DFT results

formula  symmetry  case  functional  result
Co3CuGa4  P4/mmm  -  r2SCAN+rVV10  D_calc 9.06 g/cc; decomposition energy ΔEd (compound minus competing phases) 41 meV per atom; atomization energy per atom 4.06 eV atom⁻¹; DOS at the Fermi level 0.30 per eV per atom
Y2Pd  Fd-3m  spin polarization neglected  r²SCAN  D_calc 6.26 g/cc; atomization energy per atom 4.70 eV atom⁻¹; DOS at the Fermi level 0.837 per eV per atom